First-principles data

Al6Te7Se (Pm) by r²SCAN+D3(BJ) => density of states within about 0.4 eV of the Fermi level 0.193 states/eV per atom
ZrIn2F6 (C2/m) by PBEsol (remark: doubtful: it relaxed to a cell whose proportions differ from the given one's by over 8%) => theoretical smallest direct gap 3.091 eV
Al11FeLa (P-1), point defect Al_i^×, 26-atom cell, from the pure elements by LDA (remark: doubtful: it includes the strain energy of another functional's geometry) => defect formation energy 1.87 eV
TaW3Mo8 (Immm) by PET-MAD-S 1.6 (machine-learned potential) => shear modulus (Hill average) 99.99 GPa, Young's modulus (Hill average) 256.6 GPa, Poisson's ratio (Hill average) 0.283, longitudinal speed of sound in a polycrystal 5.047 km/s, transverse speed of sound in a polycrystal 2.776 km/s, elastic Debye temperature 365.6 K
Y8Ni4Al3Ga (I4/mmm) by BEEF-vdW => density of states within about 0.4 eV of the Fermi level 0.656 states/eV per atom
chalcopyrite CuBSe2 (I-42d), point defect Ir_Cu, 1 in 8 by MACE-MPA-0 (machine-learned potential) => substitution energy 2.07 eV
Au3Al3Se5S (Cm) by PBEsol (remark: doubtful) => hole mass (harmonic mean over directions) 0.514 m_e
AlZn2CaSi (I-4m2) by r²SCAN => energy of formation -0.30 eV per atom
NiMnCaP2 (I-4m2), (100) surface, 5.7 Å film by PBEsol => density of states within about 0.2 eV of the Fermi level 0.629 states/eV per atom, spin polarisation near the Fermi level -7.76 %, largest spin moment on one atom 2.255 μB
Sn2Ni (Pnma), (010) surface, 6.0 Å film by LDA => work function 4.46 eV
Ag3RbSe2 (P-3m1) by SG4 => bulk modulus 11 GPa
B2 TiCo (Pm-3m), Mo substituting for Ti, 1 in 16 by PBEsol => substitution energy 1.22 eV
Cu3Au-type Ir3Ti, (111) surface, 6.6 Å film by PBEsol => work function 5.19 eV
InZnRhZr (F-43m), (110) surface, 6.9 Å film by SevenNet-l3i5 (machine-learned potential) => surface energy 0.81 J/m²
NiRu4 (Immm), (010) surface, 3.7 Å film by r²SCAN => surface energy 3.03 J/m²
PdTa2S6 (C2/m), point defect Ge_S (site 3 of 3), 1 in 18 by LDA => density of states within about 0.4 eV of the Fermi level 0.228 states/eV per atom